Simulation summary

formula  symmetry  method  energy of mixing from BaHAt and BaHCl in the P4/nmm structure [meV/atom]
Ba$_4$H$_4$At$_3$Cl  #107  optB88-vdW  27.67